{"formula": "Pca2_1 Hf0.5Zr0.5O2 (011) slab in vacuum (12 cation layers)", "case": "P ∥ c, alternating Hf/Zr planes, 1 × (OH⁻ on the P+ face, H⁺ on the P− face) adsorbed per 37 Å²", "xc": "one-shot HSE06 on r2SCAN+rVV10 orbitals and geometries", "remark": "not checked against measurements; sensitive to the arrangement of H; the k-mesh can miss a band edge", "electron affinity (from the bulk band edge, polarization's positive face) [eV]": 2.42, "electron affinity (from the bulk band edge, polarization's negative face) [eV]": 1.02}